First-principles data

Crystal	Method	Minimum W-W distance [Å]
the Σ29 (730)[001] symmetric tilt grain boundary in bcc W	r2SCAN	2.56